Zn2LaBaSi2 (P-3m1), (0001) plane strained biaxially by +2%, remaining dimensions unchanged; SevenNet-l3i5 (machine-learned potential); energy relative to the unstrained structure: 8.296 meV atom⁻¹; mean in-plane stress (negative in compression): 2.551 GPa
Cd2Pb2P3Sb (C2); PBEsol; mean atomic volume: 28.6 Å³/atom
Zn2AuBa (R-3m); PBEsol; mean ρ_0 × λ over crystal directions: 12.87 10⁻¹⁶ Ω m²; ρλ figure of merit for basal-plane transport: 10.68 10⁻¹⁶ Ω m²; bulk resistivity × MFP, c direction: 21.84 10⁻¹⁶ Ω m²; Poisson's ratio (Voigt–Reuss–Hill average): 0.358; longitudinal sound speed in the polycrystalline material: 3.027 km/s; S-wave velocity of the polycrystalline material: 1.425 km/s
PdFe4Cr (F-43m); r²SCAN (remark: without LO-TO splitting); top zone-centre optical mode: 402 cm^-1